[r²SCAN] CoPd in P4/nmm, (100) surface: surface energy σ = 1.9 J/m²
[r²SCAN] SnNb2B3 in Immm: magnetization M = 0.0 μ_B/atom
[HSEsol] Ca2La2NiO8 in P2_1/c: computed E_g^dir = 2.92 eV, computed band gap with SOC = 2.86 eV, ρ = 5.59 g/cm^3, energy above the lowest-energy combination of other phases = 40 meV per atom
[HSE] Y5N3Te3 in Cmcm: computed energy band gap = 1.7 eV